DFT results

r²SCAN run on orthorhombic CdPdO₂ (Pmna), (110) slab, slab thickness = 3.5 Å (remark: doubtful: it includes the strain energy of another functional's geometry) finished: surface energy = 1.04 J/m2